When N at a vacancy of Pt near Pt on Al's site in PtAl2 (Fm-3m) is calculated with RPBE (remark: not checked against measurements), the formation energy relative to that of interstitial N next to a vacancy of Al is -0.41 eV.